* BeLi2SiS4 in I-4: r²SCAN shifted to the HSE06 gap RI (long-wavelength limit) 2.12, ε_∞ 4.48, real refractive index (589 nm) 2.18, birefringence Δn at long wavelengths 0.008, optical anisotropy Δn (589 nm) 0.012, Abbe number V_d 26
* ZnPtYLa in Amm2: DFT (r2SCAN) elastic shear modulus 19.8 GPa, Young's modulus 54.4 GPa, Poisson's ratio (μ) 0.37, ρ_calc 8.26 g cm⁻³, B 71.5 GPa, Ranganathan–Ostoja-Starzewski anisotropy index 0.64